Computed values

crystal  system  theory  remark  result
CH$_{3}$C(CH$_{3}$)O/Rh(111)  -  RPBE//rev-vdW-DF2  the same calculation in rev-vdW-DF2 missed its lab check  adsorption energy (negative if bound) 0.37 eV; formation energy (against CH4(g), H2O(g) and H2(g)) 3.55 eV
SiCl$_{4}$(ads) on clean Pt(111)  non-dissociative adsorption, θ = 0.94 nm⁻²  RPA@PBEsol//r2SCAN+rVV10  not checked against measurements; partly dissociated, with a bond stretched by over 18%; at best metastable, as a reacted form is lower in r2SCAN+rVV10  adsorption energy (negative if bound) -0.57 eV
WF$_{6}$/monolayer MoS$_{2}$, freestanding  non-dissociative adsorption, θ = 0.72 nm⁻²  RPA@PBEsol//r2SCAN+rVV10  not checked against measurements  adsorption energy (negative if bound) -0.22 eV
pyridine adsorbed on hydroxylated monoclinic HfO2(-111), with 2.3 terminal OH and 2.3 bridging OH per nm²  coverage 0.76 per nm², intact  RPBE-D3//r2SCAN+rVV10  not checked against measurements  adsorption energy (negative if bound) -1.24 eV
3-hexyne adsorbed on TiN(111), with a full layer of NH in the places of the next N  non-dissociative adsorption, θ = 0.68 nm⁻²  vdW-DF2  not checked against measurements; an idealized termination  adsorption energy (negative if bound) -0.52 eV
SiH$_{4}$/α-cristobalite SiO$_{2}$(101) with 4.9 Cl nm⁻²  non-dissociative adsorption, θ = 0.61 nm⁻²  HSE06-D3//r2SCAN+rVV10  not checked against measurements  adsorption energy (negative if bound) -0.28 eV
Hf(MeCp)2Me(OMe) adsorbed on amorphous Al2O3 with 7.2 OH per nm²  non-dissociative adsorption, θ = 0.45 nm⁻²  rev-vdW-DF2//r2SCAN+rVV10  not checked against measurements; one small patch, and a learned potential made the glass; the surface is metastable, as it has a lower form; a bond of the surface opens  adsorption energy (negative if bound) -1.24 eV
Ru(EtCp)2 adsorbed on diamond(100)-(2×1), with one H on each dimer atom  non-dissociative adsorption, θ = 0.99 nm⁻²  rev-vdW-DF2//r2SCAN+rVV10  not checked against measurements  adsorption energy (negative if bound) -0.67 eV
CoCp(CO)2 adsorbed on β-Si3N4(0001) with 6.0 NH2 and 6.0 NH per nm²  non-dissociative adsorption, θ = 0.67 nm⁻²  HSE06-D3//r2SCAN+rVV10  not checked against measurements  adsorption energy (negative if bound) -0.58 eV
PH3 adsorbed on Ru(0001), with a full layer of H in fcc hollows  coverage 0.99 per nm², intact  vdW-DF2  not checked against measurements  adsorption energy (negative if bound) -0.20 eV
MoOF2 adsorbed on Mo(321)  -  r2SCAN+rVV10//rev-vdW-DF2  the same calculation in rev-vdW-DF2 missed its lab check; some starts fell apart, so it may be short-lived  adsorption energy (negative if bound) -5.78 eV; formation energy (against Mo(s), HF(g), H2O(g) and H2(g)) -4.44 eV
Ta(NMe2)5 adsorbed on bare monoclinic ZrO2(-111)  coverage 0.75 per nm², intact  HSE06-D3//r2SCAN+rVV10  not checked against measurements; partly dissociated, with a bond stretched by over 18%  adsorption energy (negative if bound) -2.69 eV